1. the reaction cyclo[C(CH(CH3)2)CH(O)CHC(CH3)CHCH]* + O* → cyclo[C(CH(CH3)2)CH(O)CHC(CH2)CHCH]* + OH* on Ru(0001): optB88-vdW//rev-vdW-DF2 (remark: the same calculation in rev-vdW-DF2 missed its lab check) Ea relative to separately adsorbed reactants 1.30 eV
2. Mo(CH2CHCH2)4* + O* → Mo(CH2CHCH2)3* + CH2CH(CH2)O* on Mo(110): rev-vdW-DF2 (remark: this method missed its lab check; only an estimate, as no saddle converged) Ea relative to separately adsorbed reactants 2.05 eV